{"formula": "PtV3C", "sg": "R-3m", "xc": "r2SCAN", "absorption cross section per particle volume (C_abs/V) for a small sphere immersed in water, 400 to 700 nm [μm²/μm³]": 11, "absorption cross section per particle volume (C_abs/V) for a small sphere immersed in water, 700 to 1350 nm [μm²/μm³]": 3.8}